Computed values

Formula	System	Functional	Remark	Harmonic frequency [cm^-1]
α-cristobalite SiO2(101) surface with 4.9 single silanol groups per nm²	band of the rock of CH2 bonded to C and Zn (mixed with the motion of the slab's own bonds; one mode per cell) at the reacting site after the step O-SiMe3* + ZnEt2 → O-ZnEt* + SiMe3Et (earlier: SiMe3(NMe2) binds at O-H and loses NMe2 as HNMe2), 1.6 nm² cell	DFT-PBEsol	such values missed their lab check in r2SCAN+rVV10; the product may have lower forms; less sure, as it couples to atoms that were held	624